Calculated properties

compound	case	method	remark	ν̃_harm [cm⁻¹]
amorphous SiO2 with 4.1 OH/nm²	band of the O-H stretch of hydrogen-bonded OH bonded to Si (the higher in wavenumber of 2 such; one mode per cell) at the reacting site before the step O-H* + O-MoCl4* → (O)2MoCl3* + HCl (earlier: MoCl5 binds at O-H and loses Cl as HCl), in-plane cell area of 1.5 nm²	rev-vdW-DF2	such values missed their lab check in r2SCAN+rVV10; one small patch, and a learned potential made the glass	3538